Computed values

Task: estimate the HSE06 result for a Zn_Al-Hf_Al pair in AlN (charge +1, spin 1/2, about Cs symmetry, nucleus: Hf with 5 N at 2.02 to 2.94 Å, part of the defect, 4.98 Å from the atom with the most spin).
Answer: N↑ − N↓ in the atom's Voronoi cell 0.003 electrons and d-orbital spin population in the atom's PAW sphere 0.002 electrons

Task: estimate the GGA-PBEsol result for a (101)-oriented TiO₂/GeO₂ superlattice in the rutile structure (layer thicknesses of 2 and 2 cation planes, stress-free P21/c structure, axes labeled as in ideal rutile) (remark: the same calculation in r2SCAN+rVV10 missed its lab check; undoped rutile TiO2 comes out much too soft).
Answer: wavenumber of the soft transverse optical phonon polarised along a 250 cm⁻¹, polar soft-mode frequency ωSM along b 145 cm⁻¹, soft-mode wavenumber along c 386 cm⁻¹, proportion of the ionic dielectric response along a arising from the soft phonon 0.23, relative contribution of the soft mode to the lattice dielectric constant along b 0.12 and soft-mode fraction of the ionic dielectric tensor component ε_ion,cc 0.63

Q: What does r²SCAN give for a Hᵢ-Hᵢ pair in hexagonal La₂O₃ (P3̄m1) (charge 0, C2h symmetry, local vibrational mode: the 3rd highest of 4, mainly a rattling of the whole H2 molecule)?
A: The fraction of the mode's kinetic energy on the other of the two defect H atoms is 0.48, the proportion of the vibrational mode's kinetic energy carried by one atom of the defect's hydrogen pair is 0.46 and the angle of the mode eigenvector to the crystallographic c axis at the second of the defect's two hydrogen atoms is 56 deg.

Q: What does rev-vdW-DF2 give for the band of the antisymmetric N-C stretch of CH3 bonded to N (3 modes per cell) at the reacting site after the step S-H* + Hf(NMe2)4 → S-Hf(NMe2)3* + HNMe2 on Ge(100)-(2×1), with one SH and one H on each dimer, and every SH on the same side of the row (1.3 nm² cell) (remark: the product may have lower forms)?
A: The harmonic band position averaged over modes with intensities as weights is 1152 cm⁻¹.

Q: What does ωB97X-D3(BJ) give for the transition state of the gas-phase protolysis HfCl2F2 + HF → HfClF3 + HCl (singlet path)?
A: The imaginary frequency ν‡ (absolute value) is 456 cm⁻¹ and the Hirshfeld charge of the first reactant fragment is 0.04 e.

Task: estimate the PBE0-D3(BJ)//ωB97X-D3(BJ) result for gaseous ScCl2(OSiMe3) (name: dichloro(trimethylsiloxo)scandium) (remark: not checked against measurements).
Answer: vertical ionization energy 9.93 eV, adiabatic ionisation energy 9.19 eV, electron affinity (vertical) 1.11 eV, adiabatic electron affinity 1.39 eV and vertical detachment energy (VDE) of the anion 1.74 eV

Task: estimate the r2SCAN+rVV10//rev-vdW-DF2 result for the elementary step AlH₃(N(CH₃)₃)(ads) → AlH₂(N(CH₃)₃)(ads) + H(ads) on Mo(110) bearing a Cl precoverage of 8.0 nm⁻² (slab area 1.12 × 10⁻¹⁴ cm² per cell) (remark: the same calculation in rev-vdW-DF2 missed its lab check on clean surfaces' barriers; the layer rearranges into a higher form than its reference, and a lower one may exist; it may split as it lands; the barrier may be too high, as the path starts above the reactants' lowest state; the saddle has no imaginary mode on a rigid slab).
Answer: ETS − EIS, with the adsorbed reactant as initial state 0.40 eV

Q: What does LAK on r2SCAN geometries give for a Ga atom (bonded to 5 O; 2.94 Å from the defect) at an O vacancy with one H 2.3 Å away (charge -1; as H on metal; the missing O was bonded to 3 Ga; the metals nearest to the vacant site are Ga at 1.0 Å, Ga at 1.7 Å, Ga at 3.0 Å, Ga at 3.5 Å and Ga at 3.6 Å) in amorphous Ga2O3 (remark: such values missed their lab check; a learned potential made the glass; metals trap two of the electrons; includes a lasting rearrangement of the glass)?
A: The quadrupole interaction constant C_Q of the ⁷¹Ga nucleus is -8.3 MHz.

Q: What does HSE06 ΔSCF on r2SCAN+rVV10 geometries give for a C atom (in a molecule with no bond to the surface; bonded to H, C and N; C-C 1.37 Å, C-N 1.37 Å) of intact adsorbed imidazole on silicon (100) surface (2×1) whose dimers each carry one hydrogen atom and one OH group, with all the groups on the same side of the row (coverage 0.85 × 10¹⁴ cm⁻²) (remark: not checked against measurements; the surface is metastable, as it has a lower form)?
A: The core-level C 1s binding-energy shift (relative to C bonded to H, C and N in gaseous imidazole, 1.37 and 1.37 Å from its heavy neighbours) is -0.26 eV.

Q: What does r²SCAN give for one nitrogen atom introduced into the amorphous W₂C structure (one simulation cell, preferred (lowest-energy) site, with W at 2.05, 2.05, 2.06, 2.09, 2.13 Å, ZPE neglected) (remark: not checked against measurements; a learned potential made the glass)?
A: The energy of solution per solute atom at the most favorable site with respect to gas-phase N₂ is -1.29 eV.

Task: estimate the PBEsol on r2SCAN+rVV10 geometries result for an unsupported 6-cation-layer Hf₀.₅Zr₀.₅O₂ (001) slab cleaved from the monoclinic P21/c phase (layer-ordered Hf/Zr, (2×1) surface cell, no adsorbates, 2 Sm on Hf sites with 1 O vacancy per 53 Å² cell, dopants in the first cation layer on the face with the lower pre-doping vacuum level) (remark: the same calculation in r2SCAN+rVV10 missed its lab check; includes a rearrangement of a face with the dopants in the middle).
Answer: segregation energy relative to the film midplane, with E_seg < 0 meaning segregation is favourable -0.834 eV per Sm

Task: estimate the DD-r2SCAN result for Hf on Ge's site next to N on O's site in alpha-quartz GeO2 (P3121) (in its lowest form at each charge) (remark: the supercell may bias an open shell's anisotropy; not checked against measurements).
Answer: min eig(Pij), elastic dipole tensor, q = +1, EF − E_VBM = 0 (positive for expansion) -4.4 eV, P2 (principal elastic dipole components ordered P1 ≤ P2 ≤ P3, positive = expansive), q = +1, EF = E_VBM 2.8 eV and largest principal value of the elastic dipole tensor in charge state +1 with the Fermi level at the VBM (positive for lattice expansion) 10.4 eV

Task: estimate the DD-RSH-CAM result for the point defect Cd_Zr in t-ZrO₂ (remark: a further charge may be stable).
Answer: most positive stable charge 0.00 e and lowest charge state that is stable -2 e

Q: What does PBEsol ΔSCF on r2SCAN+rVV10 geometries give for a C atom (bonded to 2 F and C) of intact adsorbed hexafluorobutadiene on bare (0001)-oriented β-Si₃N₄ surface (coverage 0.67 × 10¹⁴ cm⁻²) (remark: its lab check passed, but had no case like this; the surface is metastable, as it has a lower form; at best metastable, as a reacted form is lower; less sure, as electrons probably drifted into a level that the hole pulls down)?
A: The EB(C 1s) (adsorbate-free surface E_vac = 0, calibrated to one experimental line) is 296.24 eV.

Q: What does LAK on r2SCAN geometries give for a Ga atom (bonded to 4 O; 1.60 Å from the defect) at an O vacancy (charge +2; the missing O was bonded to 2 Ga and 1 Zn; nearest metals Ga at 1.6 Å, Ga at 2.0 Å, Zn at 2.4 Å, Ga at 3.3 Å and Zn at 3.3 Å) in amorphous In-Ga-Zn oxide (In:Ga:Zn = 1:3:6) (remark: such values missed their lab check; a learned potential made the glass; includes a lasting rearrangement of the glass; the sign means little, as η is near 1)?
A: The quadrupole interaction constant C_Q of the ⁷¹Ga nucleus is -13.9 MHz.

Task: estimate the RPBE ΔSCF on r2SCAN+rVV10 geometries result for a C atom (in C2H5Zn; bonded to 2 H, C and Zn) of the adsorbed product of the step ZnEt2 → ZnEt* + Et* on bare Cu(100) (coverage 0.99 per nm²) (remark: not checked against measurements; the product may have lower forms).
Answer: core-level C 1s binding-energy shift (relative to C bonded to 2 H, C and Zn in gaseous ZnEt2, after adding the adsorbate-free surface's work function) -1.82 eV